We ran r2SCAN+U on MgV₆O₁₄(OH)₂·2H₂O (No. 1) and found that its mean Bader effective charge Q_B of Mg is 1.79 e, its mean Bader effective charge Q_B of V is 2.26 e, its mean Bader effective charge Q_B of O is -1.07 e and its mean Bader effective charge Q_B of H is 0.64 e.
When Cs₃RbAu₂Sb₂ (No. 6) is calculated with r2SCAN+rVV10, the electron effective mass along the b axis is 0.45 m0, the effective mass of conduction electrons along a direction inclined 9° to the reciprocal lattice vector a* is 0.54 m0 and the electron effective mass in a direction tilted 9 degrees from the c axis is 0.57 m0.
When Mg₃Ni₃PtO₈ (No. 166) is calculated with r2SCAN+U, the mean Bader effective charge Q_B of Mg is 1.75 e, the mean Bader effective charge Q_B of Ni is 1.30 e, the mean Bader effective charge Q_B of Pt is 1.44 e and the mean Bader effective charge Q_B of O is -1.33 e.
When Hf₄Ru₇As₆ (No. 229) is calculated with DFT-r2SCAN (remark: metallic, and in good metals electrons carry most of the heat), the K/μ is 2.33, the longitudinal sound velocity is 5.35 km/s, the speed of sound (transverse waves) is 2.80 km/s, the mean sound speed is 3.13 km/s, the T_D is 372 K and the minimum phonon thermal conductivity is 0.97 W/(m K).